Calculated properties

Task: estimate the RPBE result for the (001) surface of BaCu9Sn4 in I4/mcm (remark: on (001), C next to Cu, O to Ba, Cu and Sn).
Answer: E_ads(dissociated CO2, adjacent fragments, RPBE) 0.51 eV

Q: What does RPBE give for a (100) slab of ordered In0.75Ga0.25Sb in No. 215 (remark: on (100), C nearest to In, O to In and Sb)?
A: The E_ads(dissociated CO2, adjacent fragments, RPBE) is 1.65 eV.

Task: estimate the RPBE result for the (211) surface of Ga3Ge in Fm-3m (remark: on (211), nearest to Ga).
Answer: E_ads(dissociated CO2, adjacent fragments, RPBE) 0.83 eV

Task: estimate the RPBE result for the (001) surface of ZrNiZn4 in Pmma (remark: on the Ni side of (001), C next to Ni, O to Zr).
Answer: E_ads(dissociated CO2, adjacent fragments, RPBE) -2.64 eV